DFT results

Crystal & Symmetry & Case & Theory & Remark & Result \\
\hline
the aqueous cleavage of the Si-O bond of Si(OH)2-O in the ring Si(OH)2O(Si(OH)2O)2 (a cluster model of strained SiO2) by acid hydrolysis with H3O⁺ & - & 3 further explicit waters, etchant at 1 mol/L, associative path & ωB97M-V/SMD//B3LYP-D4 & this method missed its lab check; probably too high, as the hydronium must stay beside the bond & ΔG of the product complex vs. separated reactants (25 °C) 38.3 kJ mol⁻¹ \\
aqueous-phase oxidation of SiH(GeH3)(OH)-GeH3 (a cluster representing SiGe) at the Si-Ge bond by the HO2⁻ ion & - & 3 additional explicit water molecules, 1 M etchant, stepwise oxidation & ωB97M-V/C-PCM//B3LYP-D4 & this method missed its lab check; the change with temperature is unreliable; ωB97M-V's barriers for Ge and SiGe are far above those from measured etch rates & log10 of the Eyring rate constant per bond (s⁻¹) at 80 °C and 1 M etchant 7.4 \\
reaction GeOF(g) + e⁻ → GeF⁻(g) + O(g) & - & - & CCSD(T)//ωB97X-D3(BJ) & not checked against measurements & 0 K thermochemical limit for the reaction 3.06 eV \\
alpha-quartz SiO2 & P3221 & vacancy of O next to a vacancy of O, charge 0 & DFT (r2SCAN) & such values missed their lab check & ΔE_B(O 1s) w.r.t. perfect bulk (initial-state approx., 1 atom, 1.4 Å from defect center) 0.00 eV; ΔE_B(O 1s) w.r.t. perfect bulk (initial-state approx., 1 atom, 2.3 Å from defect center) 0.06 eV; ΔE_B(O 1s) w.r.t. perfect bulk (initial-state approx., 1 atom, 2.4 Å from defect center) -0.05 eV; ΔE_B(O 1s) w.r.t. perfect bulk (initial-state approx., 1 atom, 2.8 Å from defect center) 0.05 eV; ΔE_B(O 1s) w.r.t. perfect bulk (initial-state approx., 1 atom, 3.1 Å from defect center) -0.05 eV; ΔE_B(O 1s) w.r.t. perfect bulk (initial-state approx., 1 atom, 3.2 Å from defect center) 0.07 eV \\
a-InGaZnO (In:Ga:Zn = 4:1:1) & - & In atom (bonded to 6 O; 3.82 Å from the defect) at interstitial H (charge -1; as H on metal; nearest metals In at 1.8 Å, In at 2.1 Å, Zn at 2.2 Å, Zn at 2.8 Å and Ga at 3.0 Å) & HSE06 on r2SCAN geometries & such values missed their lab check, which had only other elements; a learned potential made the glass; the structure isn't a minimum in HSE06; usually not the lowest form at this charge & ¹¹⁵In NMR quadrupolar coupling parameter C_Q -250 MHz \\
entrance-channel complex of the gas-phase MoO2F2 + AlCl3 → MoO2ClF + AlCl2F exchange reaction & - & singlet spin state & r2SCAN-D4//ωB97X-D3(BJ) & not checked against measurements & enthalpy change from the free reactants at 298 K -108.4 kJ mol⁻¹ \\
hydroxylated monoclinic ZrO2(-111), with 4.5 bridging OH per nm² & - & aniline adsorbed, 1.33 nm² cell, gas at 10 Pa & transition-state theory on r2SCAN+rVV10 & not checked against measurements; includes a rearrangement of the surface & log10 θ_mol,eq (fractional, non-reactive) at 250 °C 0.0 \\
interstitial H in amorphous Ga-Zn-O with an Ga/Zn atomic ratio of 1/1 & - & N = 162 atoms, sample 5 & HISS & a learned potential made the glass; the activation energy is too high, to judge by measurements & E_m (long-range, from the deepest site), q = +1 1.24 eV \\
amorphous Ta2O5 with 4.7 OH per nm² & - & reaction [C6H6N]* + HfCl4 → Cl* + [C6H6N]HfCl3 at a full inhibitor layer of aniline (bound by aniline + OH* → C6H6N* + H2O; 3.9 per nm²), less one molecule per cell,, 1.27 nm² cell & ωB97M-V//r2SCAN+rVV10 & not checked against measurements; in the adsorbed product the ligand only bridges to the surface; one patch of a glass that a learned potential made; the slab has a lower form & ΔE_rxn (separated reactants → adsorbed products) -1.08 eV \\
reaction IrO2F2(g) + e⁻ → IrOF2⁻(g) + O(g) & - & - & PBE0-D3(BJ)//ωB97X-D3(BJ) & not checked against measurements & 0 K thermochemical limit for the reaction 0.27 eV \\
shorted MIM capacitor with a wurtzite Al0.67Sc0.33N(0001) dielectric and Al(111) electrodes & - & 12-cation-layer monodomain film, zigzag-chain ordering of the minority cation, abrupt interfaces, face-centered cubic aluminum strained to match & r2SCAN+rVV10 & not checked against measurements; an electrode reconstructed & bulk-normalized out-of-plane polarization at the film's midplane 101 % \\
Ru(0001) (clean surface) & - & reaction SiMe2(NMe2)2 → SiMe2(NMe2)* + NMe2* (SiMe2(NMe2)2 = bis(dimethylamino)dimethylsilane), surface cell area 1.01 nm² & r2SCAN+rVV10 & - & Si–N separation at the saddle point for the bond that breaks 2.13 angstrom; lower limit of the transition-state imaginary frequency 232 cm⁻¹ \\
YCu2Sn2 & P4/nmm & r2SCAN lattice parameters and atomic positions & PBEsol + Boltzmann transport with a constant relaxation time & the same calculation in r2SCAN missed its lab check on Hall coefficients for a constant mean free path & initial slope dρ_H/dB of the ordinary Hall resistivity for B ∥ a at 295 K (negative if electron-like) 1.02 ×10⁻¹⁰ m³/C; ordinary Hall resistivity per unit field ρ_H/B at 295 K for weak B along c (negative for electron-like conduction) 1.54 ×10⁻¹⁰ m³/C; directional mean of the ordinary Hall coefficient for ω_cτ ≪ 1 at 295 K (R_H < 0 for electrons) 1.20 ×10⁻¹⁰ m³/C \\
aqueous [VF5(H2O)]²⁻ & - & octahedral, triplet & B3LYP-D4/C-PCM with 12 explicit outer waters & - & average vanadium–fluorine bond length 1.946 angstrom; average V–OH₂ bond length 2.115 angstrom; number of solute–H···OH₂ hydrogen bonds to the outer waters 2; no. of H-bonds accepted from outer H₂O 9 \\
4H-silicon carbide & - & substitutional Ni on the Si site (Ni_Si), 4H polytype, charge -2, spin 1, on the hexagonal site of Si, about C3v symmetry, nucleus: C with 4 Si at 1.87 to 1.91 Å, 4.74 Å from the atom with the most spin, mean of 3 alike & hybrid DFT (HSE06) & - & carbon-13 contact hyperfine coupling 0.66 MHz; anisotropic ¹³C HFC A_aniso (A∥ = A_iso + 2A_aniso) 0.27 MHz; Voronoi atomic spin population ρ 0.002 electrons; atomic p spin population ρ_p (PAW sphere) 0.001 electrons \\
the gas-phase dissociative ionization e⁻ + SnH3(OSiMe3) → SnH2(OSiMe3) + H⁺ + 2 e⁻ & - & - & ωB97M-V//ωB97X-D3(BJ) & not checked against measurements & 0 K thermochemical limit for the reaction 16.60 eV \\